hydroxylated α-Al2O3(1-102), with 4.1 terminal OH and 4.1 bridging OH per nm², after adsorbing 4.9 HF per nm², 1.22 nm² cell by r2SCAN+rVV10 (remark: from a provisional projection; the starting surface has a lower form) -> mean ICOHP of the intact O–Al back bonds before modification, for surface O bonded to 1 H of the added atoms -5.54 eV, post-modification mean ICOHP of surviving back bonds to Al at surface O bonded to 1 added H -4.09 eV
Al(100) + 3.1 Br/nm² (adsorbed on the bare surface), 1.27 nm² cell by r2SCAN+rVV10 (remark: a rebuilt layer, which a real surface needn't reach; from a provisional projection) -> mean Al–Al back-bond ICOHP before modification (intact bonds, lifted surface Al bonded to 1 added Br) -2.57 eV, mean ICOHP of unbroken backbonds to Al after surface modification (lifted surface Al bound to 1 of the added Br atoms) -2.96 eV